1. InGaZnO$_4$ (amorphous, quench rate = 270 K/ps), O atom (bonded to 2 In, 1 Ga and 1 Zn at 1.90 to 2.28 Å), non-defective cell, melt-quench realization 8: DFT (r2SCAN) (remark: such values missed their lab check; a learned potential made the glass) quadrupole coupling C_Q of ¹⁷O 1.23 MHz, field-gradient asymmetry η 0.80